Calculated properties

Calculations on the (001) surface of tetragonal Pt<sub>5</sub>GeP (P4/mmm, No. 123) with DFT (r2SCAN) yield a WF of 5.7 eV.
Calculations on the (31-1) surface of monoclinic Ho<sub>2</sub>C<sub>2</sub>Se (C2/c, No. 15) with DFT (r2SCAN) yield a WF of 3.0 eV.
Calculations on the (110) surface of gamma-TiAl with DFT (PBEsol) yield a WF of 4.1 eV.
With DFT (r2SCAN), we obtain for the (31-2) surface of monoclinic Ti<sub>3</sub>Ta<sub>2</sub>C<sub>4</sub> (C2/m, No. 12) a WF of 4.0 eV.
With r²SCAN+rVV10, we obtain for the (010) surface of HgIn4Te3 (P2/c) a WF of 4.2 eV.
With r²SCAN+rVV10, we obtain for the (001) surface of orthorhombic La<sub>2</sub>Ni<sub>2</sub>Cu (Immm, No. 71) (ISPIN = 1) a WF of 2.5 eV.
Calculations on the (001) surface of tetragonal Tc<sub>2</sub>Ge (I4/mmm, No. 139) with DFT (r2SCAN) yield a WF of 4.8 eV.
With DFT (r2SCAN), we obtain for the (101) surface of orthorhombic Ni<sub>2</sub>N (Pnnm, No. 58) a WF of 4.9 eV.
With DFT (PBEsol), we obtain for the (112) surface of tetragonal CePt<sub>2</sub>Be<sub>2</sub>N (I4/mmm, No. 139) a WF of 4.2 eV.
With DFT (r2SCAN), we obtain for the (110) surface of tetragonal Co<sub>5</sub>Al<sub>4</sub>Si (P4/mmm, No. 123) a WF of 5.0 eV.
Calculations on the (01-12) surface of AgAu (R-3m) with DFT (r2SCAN) yield a WF of 4.7 eV.
Calculations on the (10-13) surface of hexagonal LaNi<sub>3</sub>Ge<sub>2</sub> (P6<sub>3</sub>/mmc, No. 194) (ISPIN = 1) with DFT (r2SCAN) yield a WF of 3.7 eV.
Calculations on the (112) surface of orthorhombic HfIrGe (Pnma, No. 62) with DFT (r2SCAN) yield a WF of 4.5 eV.
Calculations on the (31-3) surface of IrIn (C2/m) with DFT (r2SCAN) yield a WF of 4.7 eV.
Calculations on the (112) surface of tetragonal SrCu<sub>2</sub>Sb<sub>2</sub> (P4/nmm, No. 129) with r²SCAN+rVV10 yield a WF of 4.1 eV.
Calculations on the (114) surface of orthorhombic Mn<sub>2</sub>Fe<sub>3</sub>Al<sub>3</sub> (Immm, No. 71) with DFT (r2SCAN) yield a WF of 4.6 eV.